Simulation summary

crystal  case  functional  shortest bond from adsorbate W to surface O [Å]  shortest bond from adsorbate N to surface Al [Å]  largest W-N bond length change, adsorbed minus free molecule [Å]  largest C-N bond length change, adsorbed minus free molecule [Å]  largest-magnitude change in C-C bond length on adsorption (signed) [Å]
W(NtBu)2(NMe2)2 adsorbed on bare α-Al2O3(0001)  coverage 0.73 per nm², intact  r2SCAN+rVV10  2.40  1.90  0.237  0.059  -0.014